Formula, Symmetry, Method, Optical absorption per unit volume of a small spherical particle in water between 400 and 700 nm [μm²/μm³], Optical absorption per unit volume of a small spherical particle in water between 700 and 1350 nm [μm²/μm³]
AuNiLaCa, "Amm2, orthorhombic", r2SCAN, 21, 6.4